{"formula": "Ta2CrRu3", "sg": "R-3m", "xc": "SevenNet-l3i5 (machine-learned potential)", "volume per atom [Å3/atom]": 15.2}